First-principles data

Task: estimate the PBE0@PBE result for the (112̄0) face of ordered InP₀.₅As₀.₅ [P3m1] (8.4 Å thick layer).
Answer: E_vac − E_VBM 5.93 eV

Task: estimate the DFT (PBE) result for the (11-20) surface of ScGaN2 [P3m1] (5.1 Å film).
Answer: E_vac − E_VBM 4.40 eV

Q: What does DFT (PBE) give for the (101̄0) face of GaF₃ [R3̄c] (4.3 Å thick layer)?
A: The E_vac − E_VBM is 9.92 eV.

Q: What does PBEsol+D3 give for the (001) face of B1 AlN (6.1 Å thick layer)?
A: The E_vac − E_VBM is 5.05 eV.
Measurements on AlN (P63mc) find an ionisation energy of 9.5 eV (air-exposed epitaxial film, unchanged after sputter and anneal, synchrotron ARUPS).

Task: estimate the revPBE+D3(BJ) result for the (010) face of CdCaS₂O₈ [Amm2] (10.4 Å thick layer).
Answer: E_vac − E_VBM 7.41 eV

Task: estimate the DFT (PBEsol) result for the (010) face of Sc₃Y₂N₅ [Immm] (4.6 Å thick layer).
Answer: E_vac − E_VBM 3.11 eV

Q: What does revPBE give for the (11-20) surface of Hf2N2S [P63/mmc] (7.1 Å film)?
A: The E_vac − E_VBM is 5.87 eV.

Q: What does DFT-LDA give for the (0001) surface of ilmenite-type ZnTiO3 [R-3] (9.2 Å film)?
A: The E_vac − E_VBM is 6.67 eV.

Task: estimate the DFT (PBE) result for a film with its surfaces parallel to the (0001) planes of SiO₂ (thickness ~7 Å, Se replacing the outermost O atoms).
Answer: E_vac − E_VBM 6.41 eV

Q: What does DFT (PBEsol) give for the (100) face of NaN₃ [C2/m] (17.7 Å thick layer)?
A: The E_vac − E_VBM is 5.55 eV.

Task: estimate the revPBE+D3(BJ) result for a film with its surfaces parallel to the (112̄0) planes of ordered InP₀.₅Sb₀.₅ (slab thickness ca. 9 Å, Miller indices {110} in the underlying cubic lattice, Bi substitution at the outermost Sb positions).
Answer: E_vac − E_VBM 4.50 eV

Q: What does HSE06 hybrid DFT give for the neutral Ga vacancy in a sheet of GaSe (biaxial strain ε∥ = +2%, cell size 36 atoms)?
A: The E_vac − E_VBM is 5.97 eV.